GGA-PBEsol gives AlGaAg2S4 (space group C2) a lattice parameter along the a axis of 7.978 angstrom, a unit-cell parameter b of 10.46 angstrom, a c-axis length of 5.641 angstrom, a density of 4.395 g/cc and a ⟨dNN⟩ of 2.328 angstrom.

GGA-PBEsol gives SnCu2Ag (space group Pmn2_1) (-0.5% isotropic strain within the (001) plane) a V/N of 15.3 A^3/atom.